Computed values

wurtzite magnesium telluride (P63mc) by DFT-PBEsol => κ_l,avg (300 K) 8.599 W m-1 K-1, lattice thermal conductivity κ_⊥ (normal to c) at 300 K 8.150 W m-1 K-1, lattice thermal conductivity κ_L along c at 300 K 9.497 W m-1 K-1, direction-averaged lattice contribution to the thermal conductivity at 300 K with every element isotopically pure 8.838 W m-1 K-1
ordered Mg0.75Zn0.25O (Cmmm), +2% equibiaxial strain in (001) by PET-MAD-S 1.6 (machine-learned potential) => κ_l,avg (300 K) 12.07 W m-1 K-1, direction-averaged lattice contribution to the thermal conductivity at 300 K with every element isotopically pure 12.41 W m-1 K-1
chalcopyrite CuBSe2 (I-42d) by PET-OMAD-S+D3(BJ) (machine-learned potential) => κ_l,avg (300 K) 9.368 W m-1 K-1, lattice thermal conductivity κ_⊥ (normal to c) at 300 K 9.168 W m-1 K-1, lattice thermal conductivity κ_L along c at 300 K 9.767 W m-1 K-1, direction-averaged lattice contribution to the thermal conductivity at 300 K with every element isotopically pure 9.817 W m-1 K-1
ordered Mg0.5Zn0.5S (R3m) by PET-OMAD-S+D3(BJ) (machine-learned potential) => κ_l,avg (300 K) 15.27 W m-1 K-1, lattice thermal conductivity κ_⊥ (normal to c) at 300 K 16.76 W m-1 K-1, lattice thermal conductivity κ_L along c at 300 K 12.30 W m-1 K-1, direction-averaged lattice contribution to the thermal conductivity at 300 K with every element isotopically pure 15.93 W m-1 K-1
Al3PAs2 (P3m1), at 6 gigapascals by PET-OMAD-S (machine-learned potential) => κ_l,avg (300 K) 34.35 W m-1 K-1, lattice thermal conductivity κ_⊥ (normal to c) at 300 K 37.48 W m-1 K-1, lattice thermal conductivity κ_L along c at 300 K 28.10 W m-1 K-1, direction-averaged lattice contribution to the thermal conductivity at 300 K with every element isotopically pure 34.35 W m-1 K-1
3C-silicon carbide, +1.5% equibiaxial strain in (111) by PET-OMat-S (machine-learned potential) => κ_l,avg (300 K) 354.9 W m-1 K-1, lattice thermal conductivity κ_⊥ (normal to c) at 300 K 344.1 W m-1 K-1, lattice thermal conductivity κ_L along c at 300 K 376.5 W m-1 K-1, direction-averaged lattice contribution to the thermal conductivity at 300 K with every element isotopically pure 404.1 W m-1 K-1 [observed: unstrained SiC (3C, F-43m): thermal conductivity = 5 W/(cm K) (298 K); unstrained SiC (β (3C), F-43m): thermal conductivity = 490 W/(m K) (single crystal, 300 K)]
ScGaAl2N4 (P3m1), at 1.5 GPa by PET-OMat-S (machine-learned potential) => κ_l,avg (300 K) 65.07 W m-1 K-1, lattice thermal conductivity κ_⊥ (normal to c) at 300 K 82.58 W m-1 K-1, lattice thermal conductivity κ_L along c at 300 K 30.06 W m-1 K-1, direction-averaged lattice contribution to the thermal conductivity at 300 K with every element isotopically pure 66.48 W m-1 K-1
ordered Ga0.25Al0.75As0.75P0.25 (Pmm2) by PET-MAD-S 1.6 (machine-learned potential) => κ_l,avg (300 K) 35.42 W m-1 K-1, direction-averaged lattice contribution to the thermal conductivity at 300 K with every element isotopically pure 35.80 W m-1 K-1
B3As2Sb (I-4m2), at 2.5 gigapascals by PET-OMat-S (machine-learned potential) => κ_l,avg (300 K) 270.4 W m-1 K-1, lattice thermal conductivity κ_⊥ (normal to c) at 300 K 329.6 W m-1 K-1, direction-averaged lattice contribution to the thermal conductivity at 300 K with every element isotopically pure 320.4 W m-1 K-1
ordered Mg0.5Zn0.5O (Cmmm), +1.5% equibiaxial strain in (001) by DFT-r2SCAN => κ_l,avg (300 K) 29.33 W m-1 K-1, direction-averaged lattice contribution to the thermal conductivity at 300 K with every element isotopically pure 31.06 W m-1 K-1
ordered Sn0.5Ge0.5S0.25Te0.75 (R3m), -1.5% equibiaxial strain in (0001) by PET-OMat-S (machine-learned potential) => κ_l,avg (300 K) 1.137 W m-1 K-1, lattice thermal conductivity κ_⊥ (normal to c) at 300 K 1.358 W m-1 K-1, lattice thermal conductivity κ_L along c at 300 K 0.695 W m-1 K-1, direction-averaged lattice contribution to the thermal conductivity at 300 K with every element isotopically pure 1.146 W m-1 K-1
Sr2Ge (distrontium germanide) (Fm-3m) by DFT-PBEsol => κ_l,avg (300 K) 2.931 W m-1 K-1, direction-averaged lattice contribution to the thermal conductivity at 300 K with every element isotopically pure 2.947 W m-1 K-1
Al2GaAs2Sb (I-4m2), at 3 gigapascals by PET-OMat-S (machine-learned potential) => κ_l,avg (300 K) 26.50 W m-1 K-1, lattice thermal conductivity κ_⊥ (normal to c) at 300 K 29.59 W m-1 K-1, direction-averaged lattice contribution to the thermal conductivity at 300 K with every element isotopically pure 26.85 W m-1 K-1
Mg3ZnSe4 (R-3m), at 2.5 GPa by PET-OMat-S (machine-learned potential) => κ_l,avg (300 K) 1.528 W m-1 K-1, lattice thermal conductivity κ_⊥ (normal to c) at 300 K 1.549 W m-1 K-1, lattice thermal conductivity κ_L along c at 300 K 1.485 W m-1 K-1, direction-averaged lattice contribution to the thermal conductivity at 300 K with every element isotopically pure 1.541 W m-1 K-1
ordered Mg0.8Zn0.2O (R-3m), at 3 gigapascals by DFT-r2SCAN => κ_l,avg (300 K) 17.62 W m-1 K-1, lattice thermal conductivity κ_⊥ (normal to c) at 300 K 21.48 W m-1 K-1, lattice thermal conductivity κ_L along c at 300 K 9.884 W m-1 K-1, direction-averaged lattice contribution to the thermal conductivity at 300 K with every element isotopically pure 18.76 W m-1 K-1
delafossite YCuO2 (R-3m), +4.5% shear strain between [11-20] and [1-100] by PET-OMat-S+D3(BJ) (machine-learned potential) => κ_l,avg (300 K) 14.21 W m-1 K-1, lattice thermal conductivity κ_⊥ (normal to c) at 300 K 13.02 W m-1 K-1, lattice thermal conductivity κ_L along c at 300 K 16.60 W m-1 K-1, direction-averaged lattice contribution to the thermal conductivity at 300 K with every element isotopically pure 14.34 W m-1 K-1
ordered Na0.5Li1.5Te (P-4m2) by DFT-PBEsol (remark: doubtful) => κ_l,avg (300 K) 2.265 W m-1 K-1, lattice thermal conductivity κ_⊥ (normal to c) at 300 K 2.419 W m-1 K-1, lattice thermal conductivity κ_L along c at 300 K 1.956 W m-1 K-1, direction-averaged lattice contribution to the thermal conductivity at 300 K with every element isotopically pure 2.300 W m-1 K-1
Mg2ZnP2 (P3m1) by PET-MAD-S 1.6 (machine-learned potential) => κ_l,avg (300 K) 2.270 W m-1 K-1, lattice thermal conductivity κ_⊥ (normal to c) at 300 K 2.592 W m-1 K-1, lattice thermal conductivity κ_L along c at 300 K 1.625 W m-1 K-1, direction-averaged lattice contribution to the thermal conductivity at 300 K with every element isotopically pure 2.299 W m-1 K-1
B3N2As (I-4m2), at 5 gigapascals by PET-OMat-S+D3(BJ) (machine-learned potential) => κ_l,avg (300 K) 105.5 W m-1 K-1, lattice thermal conductivity κ_⊥ (normal to c) at 300 K 129.5 W m-1 K-1, direction-averaged lattice contribution to the thermal conductivity at 300 K with every element isotopically pure 110.9 W m-1 K-1
V2ScYO8 (I-4m2) by PET-OMAD-S (machine-learned potential) => κ_l,avg (300 K) 2.909 W m-1 K-1, lattice thermal conductivity κ_⊥ (normal to c) at 300 K 2.549 W m-1 K-1, lattice thermal conductivity κ_L along c at 300 K 3.628 W m-1 K-1, direction-averaged lattice contribution to the thermal conductivity at 300 K with every element isotopically pure 2.912 W m-1 K-1
TiSi2C3 (P63mc), +3% uniaxial strain along [0001] by PET-MAD-S 1.6 (machine-learned potential) => κ_l,avg (300 K) 140.9 W m-1 K-1, lattice thermal conductivity κ_⊥ (normal to c) at 300 K 175.9 W m-1 K-1, lattice thermal conductivity κ_L along c at 300 K 70.93 W m-1 K-1, direction-averaged lattice contribution to the thermal conductivity at 300 K with every element isotopically pure 158.8 W m-1 K-1
InGa3Al2As6 (Pmm2) by PET-OMAD-S+D3(BJ) (machine-learned potential) => κ_l,avg (300 K) 13.68 W m-1 K-1, direction-averaged lattice contribution to the thermal conductivity at 300 K with every element isotopically pure 13.77 W m-1 K-1
rock-salt MgSe (Fm-3m), at 1.5 GPa by PET-OMAD-S (machine-learned potential) => κ_l,avg (300 K) 12.59 W m-1 K-1, direction-averaged lattice contribution to the thermal conductivity at 300 K with every element isotopically pure 13.04 W m-1 K-1
Zn2MgO3 (I4/mmm), +1.6% equibiaxial strain in (001) by DFT-r2SCAN => κ_l,avg (300 K) 11.30 W m-1 K-1, lattice thermal conductivity κ_⊥ (normal to c) at 300 K 12.41 W m-1 K-1, direction-averaged lattice contribution to the thermal conductivity at 300 K with every element isotopically pure 11.43 W m-1 K-1
Zn2BeO3 (Cmc21) by DFT-r2SCAN => κ_l,avg (300 K) 20.35 W m-1 K-1, direction-averaged lattice contribution to the thermal conductivity at 300 K with every element isotopically pure 21.61 W m-1 K-1
SrTa2O6 (strontium metatantalate) (P4/mmm) by PET-OMat-S (machine-learned potential) => κ_l,avg (300 K) 6.937 W m-1 K-1, lattice thermal conductivity κ_⊥ (normal to c) at 300 K 8.025 W m-1 K-1, lattice thermal conductivity κ_L along c at 300 K 4.760 W m-1 K-1, direction-averaged lattice contribution to the thermal conductivity at 300 K with every element isotopically pure 6.942 W m-1 K-1
wurtzite beryllia, [11-20], [0001] shear strain component = +3.6% by PET-OMAD-S (machine-learned potential) => κ_l,avg (300 K) 313.9 W m-1 K-1, lattice thermal conductivity κ_⊥ (normal to c) at 300 K 315.8 W m-1 K-1, lattice thermal conductivity κ_L along c at 300 K 310.1 W m-1 K-1, direction-averaged lattice contribution to the thermal conductivity at 300 K with every element isotopically pure 319.9 W m-1 K-1 [observed: unstrained BeO (P63mc): thermal conductivity = 250 W/(m K) (substrate), thermal conductivity = 2.2 W/(cm K), or 220 W/(m K) (ceramic, 99.5% BeO); unstrained BeO (bromellite, P63mc): thermal conductivity = 370 W/(m K) (in the basal plane)]
ordered Sc0.2Al0.8N (I-4m2), -0.75% strain applied along the [100] axis by PET-MAD-S 1.6+D3(BJ) (machine-learned potential) => κ_l,avg (300 K) 109.7 W m-1 K-1, lattice thermal conductivity κ_⊥ (normal to c) at 300 K 140.5 W m-1 K-1, direction-averaged lattice contribution to the thermal conductivity at 300 K with every element isotopically pure 109.8 W m-1 K-1
ordered In0.2Al0.8N (R-3m), +0.8% equibiaxial strain in (0001) by PET-OMat-S+D3(BJ) (machine-learned potential) => κ_l,avg (300 K) 14.88 W m-1 K-1, lattice thermal conductivity κ_⊥ (normal to c) at 300 K 16.88 W m-1 K-1, lattice thermal conductivity κ_L along c at 300 K 10.90 W m-1 K-1, direction-averaged lattice contribution to the thermal conductivity at 300 K with every element isotopically pure 14.90 W m-1 K-1
GeSi2 (I-4m2), -3% equibiaxial strain in (001) by PET-MAD-S 1.6 (machine-learned potential) => κ_l,avg (300 K) 82.36 W m-1 K-1, lattice thermal conductivity κ_⊥ (normal to c) at 300 K 88.09 W m-1 K-1, direction-averaged lattice contribution to the thermal conductivity at 300 K with every element isotopically pure 93.94 W m-1 K-1
TiIrMgAl (F-43m) by PET-OMat-S (machine-learned potential) => κ_l,avg (300 K) 8.843 W m-1 K-1, direction-averaged lattice contribution to the thermal conductivity at 300 K with every element isotopically pure 8.955 W m-1 K-1
ordered Cd0.2Zn0.8Te (I-4m2) by PET-MAD-S 1.6 (machine-learned potential) => κ_l,avg (300 K) 8.671 W m-1 K-1, lattice thermal conductivity κ_⊥ (normal to c) at 300 K 10.17 W m-1 K-1, direction-averaged lattice contribution to the thermal conductivity at 300 K with every element isotopically pure 8.913 W m-1 K-1